Within r2SCAN+D4, bismuth pentafluoride (BiF₅) in I4/m is found to have a formation energy of -1.96 eV per atom.